1. MoF6/Si-terminated Mo3Si(110) with an Mo precoverage of 17.7 nm⁻², periodic surface cell of 1.35 square nanometres: rev-vdW-DF2 (remark: it may split as it lands) adsorbate net charge from Bader charge analysis -2.08 e, change in surface work function after adsorption 1.06 eV, highest adsorbate normal-mode frequency (harmonic approximation) 592 cm^-1
2. CH3CH2OH* on (CH3)3CN-precovered Mo(110), 2.9 (CH3)3CN nm⁻², periodic surface cell of 1.75 square nanometres: rev-vdW-DF2 adsorbate net charge from Bader charge analysis -0.06 e, change in surface work function after adsorption -0.23 eV, highest adsorbate normal-mode frequency (harmonic approximation) 3343 cm^-1
3. Al(acac)I adsorbed on Al/Cu-terminated η2-CuAl(001) (axes b < c < a), acac: acetylacetonate: rev-vdW-DF2 adsorbate net charge from Bader charge analysis -1.14 e, work function change upon adsorption at one adsorbate per 1.23 nm² 0.23 eV, highest adsorbate normal-mode frequency (harmonic approximation) 3066 cm^-1